Computed values

r2SCAN shifted to the HSE06 gap run on AlF3 (Cmmm) finished: onset of direct absorption at 1 per μm = 10.57 eV, calculated onset above band gap = 0.51 eV, onset of direct absorption at 10 per μm = 11.28 eV, direct absorption at 589 nm = 0.00 per μm, efficiency of an ideal solar cell 0.5 μm thick by direct absorption = 0.0 %
r2SCAN+U shifted to the HSE06 gap run on Li3MnAl2O6 (P-1) finished: onset of direct absorption at 1 per μm = 3.70 eV, calculated onset above band gap = 0.08 eV, onset of direct absorption at 10 per μm = 3.93 eV, direct absorption at 589 nm = 0.00 per μm, efficiency of an ideal solar cell 0.5 μm thick by direct absorption = 0.5 %
r2SCAN shifted to the HSE06 gap run on perovskite RbCuF3 (I4/mcm) finished: onset of direct absorption at 1 per μm = 4.66 eV, calculated onset above band gap = 0.03 eV, onset of direct absorption at 10 per μm = 4.66 eV, direct absorption at 589 nm = 0.00 per μm, efficiency of an ideal solar cell 0.5 μm thick by direct absorption = 0.0 %
r2SCAN+rVV10 shifted to the HSE06 gap run on C22H13F (P21) finished: onset of direct absorption at 1 per μm = 3.33 eV, calculated onset above band gap = 0.24 eV, onset of direct absorption at 10 per μm = 3.38 eV, direct absorption at 589 nm = 0.00 per μm, efficiency of an ideal solar cell 0.5 μm thick by direct absorption = 1.9 %
r2SCAN+U shifted to the HSE06 gap run on Rb2U3NbO12 (C2/m) finished: onset of direct absorption at 1 per μm = 2.86 eV, calculated onset above band gap = 0.03 eV, onset of direct absorption at 10 per μm = 4.38 eV, direct absorption at 589 nm = 0.00 per μm, efficiency of an ideal solar cell 0.5 μm thick by direct absorption = 1.3 %
r2SCAN+rVV10 shifted to the HSE06 gap run on Na2InPuBr8 (P2/m) finished: onset of direct absorption at 1 per μm = 3.59 eV, calculated onset above band gap = 0.68 eV, onset of direct absorption at 10 per μm = 5.13 eV, direct absorption at 589 nm = 0.00 per μm, efficiency of an ideal solar cell 0.5 μm thick by direct absorption = 1.0 %
r2SCAN shifted to the HSE06 gap run on Be2B24C (C222) finished: onset of direct absorption at 1 per μm = 3.46 eV, calculated onset above band gap = 0.21 eV, onset of direct absorption at 10 per μm = 4.10 eV, direct absorption at 589 nm = 0.00 per μm, efficiency of an ideal solar cell 0.5 μm thick by direct absorption = 1.6 %
r2SCAN shifted to the HSE06 gap + SOC run on LiPbClF2 (Cmcm) finished: onset of direct absorption at 1 per μm = 5.13 eV, calculated onset above band gap = 0.30 eV, onset of direct absorption at 10 per μm = 5.13 eV, direct absorption at 589 nm = 0.00 per μm, efficiency of an ideal solar cell 0.5 μm thick by direct absorption = 0.0 %